PBEsol gives amorphous Ni36Al24N40 (a-Ni36Al24N40) (quenched from the melt, started from a ferromagnetic spin configuration) (remark: some light atoms bonded to each other; its elements have begun to separate, so it may depend on the cell's size; not fully relaxed; a learned potential made the glass) a characteristic distance from Al to its nearest Al neighbour of 2.73 Å, a typical Al-to-nearest-Ni distance of 2.57 Å, a typical Al-to-nearest-N distance of 1.86 Å, a characteristic distance from Ni to its nearest Ni neighbour of 2.39 Å, a typical Ni-to-nearest-N distance of 1.84 Å and a characteristic distance from N to its nearest N neighbour of 2.75 Å.